Calculated properties

| formula | symmetry | method | remark | static dielectric constant | experiment |
|---|---|---|---|---|---|
| Sr2Co3O8 | P-1 | r2SCAN+U and HSE06 | - | 11.9 | - |
| SrCaSn2O6 | Pmc21 | r2SCAN | - | 16.0 | - |
| Rb2KInF6 | I4/m | r2SCAN | has imaginary modes | 7.7 | - |
| tetragonal NiRh2O4 | - | r2SCAN+U and HSE06 | - | 10.3 | - |
| CaTiSiO5 | C2/c | r2SCAN | - | 74.4 | CaTiSiO5 (titanite, P21/c): static permittivity = 45 |
| alpha-Cu(IO3)2 | - | r2SCAN and HSE06 | - | 7.9 | - |
| LiBaZr2F11 | I4/m | r2SCAN | - | 10.4 | - |
| PbIF | P4/nmm | r2SCAN and r2SCAN+rVV10 | - | 42.2 | - |
| NaTi2(AsO4)3 | R-3c | r2SCAN | has imaginary modes | 15.5 | - |
| Mn(PO4)F | P-1 | r2SCAN+U and HSE06 | - | 10.8 | - |
| Na2UF8 | I4/mmm | r2SCAN | has imaginary modes | 5.1 | - |
| SrPt(PO4)2 | C2/c | r2SCAN | - | 7.7 | - |
| BaV2O6 | P21/c | r2SCAN | - | 37.0 | BaV2O6 (phase not stated): static permittivity = 11.2 (ceramic, sintered at 550 C for 1 h) |
| Mn3O4 | I41/amd | r2SCAN+U and HSE06 | - | 10.9 | - |
| SrRh2O6 | P-31m | PBEsol+U | - | 26.5 | - |
| NaGaCl4 | P212121 | r2SCAN and r2SCAN+rVV10 | - | 5.9 | - |